Compound, System, Functional, Remark, Result
atomic F adsorbed on Ir(100), -, rev-vdW-DF2, this method missed its lab check, "surface binding energy of the adsorbate, E_b (negative if bound) -3.89 eV; ΔE_f [HF(g)/H2(g) reference] 0.00 eV"
"octafluorocyclobutane adsorbed on aminated monoclinic HfO2(001), with 3.8 bridging NH2 and 3.8 bridging OH per nm²", "non-dissociative adsorption, θ = 0.95 nm⁻²", ωB97M-V//r2SCAN+rVV10, "not checked against measurements; the surface is metastable, as it has a lower form", "adsorption energy, negative when adsorption is favourable -0.51 eV"
PF3 adsorbed on Ni-terminated δ-Ni2Si(100) (axes b < a < c) precovered with 1.9 PF3 per nm², supercell area of 1.05 nm², RPBE//rev-vdW-DF2, the same calculation in rev-vdW-DF2 missed its lab check on clean surfaces, "surface binding energy of the adsorbate, E_b (negative if bound) -0.99 eV; coverage-induced change in adsorption energy from the clean surface (positive if weaker) 0.18 eV"
SiCl4 adsorbed at 4.0 PF3 nm⁻² precoverage on the Si-terminated tetragonal MoSi2(112) surface, supercell area of 1.24 nm², r2SCAN+rVV10//rev-vdW-DF2, the same calculation in rev-vdW-DF2 missed its lab check on clean surfaces; the surface itself rearranges; the layer rearranges into a lower form than its reference; an adsorbed state may be short-lived; the layer has a lower arrangement that the search missed; the search may have missed a lower arrangement of the layer, "surface binding energy of the adsorbate, E_b (negative if bound) -0.36 eV; coverage-induced change in adsorption energy from the clean surface (positive if weaker) 0.06 eV"
H2O adsorbed on a (0001) ruthenium surface already carrying 2.5 acetylacetonate groups per square nanometer, "1.59 nm² cell, acac: acetylacetonate", optB88-vdW//rev-vdW-DF2, the same calculation in rev-vdW-DF2 missed its lab check on clean surfaces, "surface binding energy of the adsorbate, E_b (negative if bound) -1.24 eV"
PtF6 adsorbed on Si-terminated PtSi(011) (axes b < a < c) precovered with 2.5 H per nm², supercell area of 1.58 nm², optB88-vdW//rev-vdW-DF2, the same calculation in rev-vdW-DF2 missed its lab check on clean surfaces; it may split as it lands, "surface binding energy of the adsorbate, E_b (negative if bound) -6.70 eV"
"O2 on fluorine-treated hexagonal La2O3(0001), F density 15.0 nm⁻²", "non-dissociative adsorption, θ = 0.83 nm⁻²", ωB97M-V//r2SCAN+rVV10, "not checked against measurements; one of several forms of this termination; the surface is metastable, as it has a lower form", "adsorption energy, negative when adsorption is favourable -0.17 eV"
NiCp(NO) adsorbed on Si-terminated NiSi2(111) precovered with 15.6 Ni per nm², supercell area of 1.15 nm², RPBE//rev-vdW-DF2, the same calculation in rev-vdW-DF2 missed its lab check on clean surfaces, "surface binding energy of the adsorbate, E_b (negative if bound) -0.86 eV"
"HNMe2 adsorbed on fluorinated bixbyite In2O3(111), with 10.1 F per nm²", "coverage 0.56 per nm², intact", RPBE-D3//r2SCAN+rVV10, not checked against measurements; one of several forms of this termination, "adsorption energy, negative when adsorption is favourable -1.50 eV"
"atomic N adsorbed on fluorinated monoclinic ZrO2(001), with 7.5 bridging F per nm²", θ = 0.93 nm⁻², r2SCAN+rVV10, not checked against measurements; a bond of the surface opens, "adsorption energy, negative when adsorption is favourable -1.65 eV; E_ad referenced to 0.5 N2 3.14 eV"
"Al-terminated θ-CuAl2(001) precovered with 2.2 hfac per nm², with AlCl3 adsorbed", "1.83 nm² cell, hfac: hexafluoroacetylacetonate", r2SCAN+rVV10//rev-vdW-DF2, the same calculation in rev-vdW-DF2 missed its lab check on clean surfaces; the layer rearranges into a lower form than its reference; the search may have missed a lower arrangement of the layer, "surface binding energy of the adsorbate, E_b (negative if bound) -1.46 eV"
SiH2I2 adsorbed at Co/Si-terminated CoSi(100) with 1.3 nm⁻² of pre-adsorbed iPr-amd, "1.56 nm² cell, iPr-amd: N,N'-diisopropylacetamidinate", rev-vdW-DF2, this method missed its lab check on clean surfaces, "surface binding energy of the adsorbate, E_b (negative if bound) -2.10 eV"
"CH3 on C2H5-covered, Al-terminated Al3Ta(110) (C2H5 coverage 2.9 nm⁻²)", supercell area of 1.4 nm², r2SCAN+rVV10//rev-vdW-DF2, the same calculation in rev-vdW-DF2 missed its lab check on clean surfaces, "surface binding energy of the adsorbate, E_b (negative if bound) -1.75 eV; coverage-induced change in adsorption energy from the clean surface (positive if weaker) 0.19 eV"
SiMe3(NMe2) adsorbed on amorphous Si3N4 with 4.3 F and 4.3 NH per nm², "non-dissociative adsorption, θ = 0.86 nm⁻²", RPBE-D3//r2SCAN+rVV10, "not checked against measurements; one small patch, and a learned potential made the glass; the surface is metastable, as it has a lower form", "adsorption energy, negative when adsorption is favourable -0.77 eV"
Co(iPr-amd)2 adsorbed on Si-terminated CoSi2(111) precovered with 6.1 Co per nm², "1.49 nm² cell, iPr-amd: N,N'-diisopropylacetamidinate", optB88-vdW//rev-vdW-DF2, the same calculation in rev-vdW-DF2 missed its lab check on clean surfaces; the program warned about an electronic state, "surface binding energy of the adsorbate, E_b (negative if bound) -4.06 eV"
SiF4 on hydroxylated β-Ga2O3(010) with 5.8 μ1-OH and 5.8 bridging OH per nm², "non-dissociative adsorption, θ = 0.73 nm⁻²", HSE06-D3//r2SCAN+rVV10, not checked against measurements; a bond of the surface opens, "adsorption energy, negative when adsorption is favourable -1.92 eV"